Calculated properties

Compound  Space group  Case  Method  Remark  Directionally averaged hole effective mass (harmonic mean) [m₀]  Strain energy per atom [meV/atom]  avg. in-plane stress (+ = tension) [GPa]
Cl<sub>3</sub>CsSr  Cmcm  +1.5% biaxial strain in the (100) plane, other dimensions held  PBEsol+D3(BJ)  doubtful: it relaxed to a cell whose proportions differ from the given one's by over 8%  1.524  3.054  1.041